First-principles data

We ran DFT (r2SCAN) on LaCu4Ga [Cmmm] and found that its density is 7.95 g/cm3, its decomposition energy ΔE_d (compound minus competing phases) is 8 meV/atom, its energy of cohesion is 4.00 eV/atom and its N(E_F) is 0.49 per eV per atom.